DFT results

C14H12F2N4S2 in P-1, triclinic by r2SCAN+rVV10 → number of 2p electrons per carbon atom in filled states 2.7, occupied C 2p band center relative to the valence band maximum -5.60 eV, number of 1s electrons per hydrogen atom in filled states 0.7, occupied H 1s band center relative to the valence band maximum -5.81 eV, number of 2p electrons per nitrogen atom in filled states 3.6, occupied N 2p band center relative to the valence band maximum -4.43 eV
AlCsF6V in Imma, orthorhombic by r2SCAN+U → volume per atom 14.8 Å³ per atom
Na4Sc3AsS8 in R-3m by r2SCAN shifted to the HSE06 gap → n(0) 2.55, high-frequency dielectric constant ε∞ 6.52, real part of the complex refractive index at 589 nm 2.79, long-wavelength birefringence 0.283, 589 nm birefringence 0.430, reciprocal dispersive power 7.3
Ni8RhSc3 in R3m, rhombohedral by DFT-r2SCAN → ρ × λ (worst axis) 25.3 ×10⁻¹⁶ Ω m², transport spin polarization Pt 22 %
Eu2(CN2)Br2 in C2/m by DFT-r2SCAN → energy above the convex hull 0.0 meV per atom, cohesive energy of the solid 5.03 eV per atom, mass density 5.35 g cm⁻³
Ga2MnZr2 in P4/mbm, tetragonal by DFT-r2SCAN → ρ × λ (worst axis) 29.2 ×10⁻¹⁶ Ω m²
AlNi4PPd in P4/mmm, tetragonal by DFT-r2SCAN → ε″ (interband, 0.5 eV) 22, ε″ (interband, 0.75 eV) 39, ε″ (interband, 1 eV) 64, ε″ (interband, 1.25 eV) 44, ε″ (interband, 1.5 eV) 33, ε″ (interband, 2 eV) 24
CLaNa2O7P in P2_1/m, monoclinic by DFT-r2SCAN → effective mass of holes in the a direction 4.4 m0, c-axis hole effective mass 40 m0
SnTaTe2 in P-6m2, hexagonal by r2SCAN+rVV10 → ε″ (interband, 0.5 eV) 32, ε″ (interband, 0.75 eV) 18, ε″ (interband, 1 eV) 13, ε″ (interband, 1.25 eV) 9.3, ε″ (interband, 1.5 eV) 11, ε″ (interband, 2 eV) 14
CGaTi2 in R3m, rhombohedral by DFT-r2SCAN → Vzz at the Ga nucleus -15.0 ×10²¹ V/m², asymmetry parameter of the electric field gradient at Ga 0.00, magnitude of CQ(Ga) 62.2 MHz, highest pure quadrupole resonance frequency of gallium 31.1 MHz, Vzz at the C nucleus 0.38 ×10²¹ V/m², asymmetry parameter of the electric field gradient at C 0.00
Br4CdCsRb in Ama2, orthorhombic by r2SCAN+rVV10 → energy above the convex hull 39 meV per atom, cohesive energy of the solid 2.87 eV per atom, mass density 3.99 g cm⁻³
ClO3SbTe in Pnma, orthorhombic by r2SCAN+SOC → r²SCAN energy gap with spin-orbit interaction 3.70 eV
C4H5ON2I in P-1 by r2SCAN+rVV10 → energy separation ΔE to the next valence band 0.21 eV
As2LiMnNa2 in Ibam, orthorhombic by DFT-r2SCAN → computed energy band gap 0.00 eV
Au3MnZn2 in P4/mmm, tetragonal by DFT-r2SCAN → Fermi-level density of states g(EF) in the presence of SOC 0.29 per eV per atom
quaternary Heusler AlCoMnNi by DFT-r2SCAN → density of states at the Fermi level 0.20 per eV per atom